DFT results

[r2SCAN+rVV10] BiTa₃Nb₁₅Sb₁₀HTe₃₁ in No. 8, no spin: formation energy = -0.43 eV/atom
[r2SCAN+rVV10] Cu6SnWSe8 in F-43m: shear modulus = 22 GPa, Young's modulus = 58 GPa
[r2SCAN meta-GGA] Mo2N in P63/mmc, (20-21) surface: work function = 4.56 eV; vs experiment: Mo2N (phase not stated): work function 5.33 eV
[r2SCAN meta-GGA] NdB₃N₄ in No. 190, (10-12) surface: surface energy = 1.61 J/m2
[HSE06+D3] W₇Se₂S₂₈ in No. 1: theoretical least direct gap = 2.44 eV, theoretical band gap with spin-orbit coupling = 2.21 eV, density = 4.84 g/cm³, energy above competing phases = 43 meV/atom
[r2SCAN meta-GGA] Ca₅Y₄Ge₁₀ in No. 65: surface energy of the lowest termination of the easiest face = 0.38 J/m², work function of the lowest termination of the easiest face = 2.13 eV
[r2SCAN meta-GGA] GeSiB₅ in No. 14: net magnetic moment = 0.00 μB/atom
[r2SCAN meta-GGA] Bi2Sb3As3O12 in P-1: bulk modulus = 24 GPa
[HSE06 hybrid DFT] Zn₇HfPO₄N₅ in No. 9: volume = 11.9 Å³/atom
[r2SCAN meta-GGA] orthorhombic antiperovskite Ba₃SiO: formation energy = -1.40 eV/atom
[DFT (PBEsol)] Sc₂Ti₆N₇ in No. 225: density = 5.08 g/cm³, energy above competing phases = 32 meV/atom, states at Fermi level = 0.38 per eV per atom
[r2SCAN meta-GGA] Zr4BN in Cmmm: density = 6.19 g/cm³, energy above competing phases = 105 meV/atom, cohesive energy = 6.48 eV/atom, states at Fermi level = 0.71 per eV per atom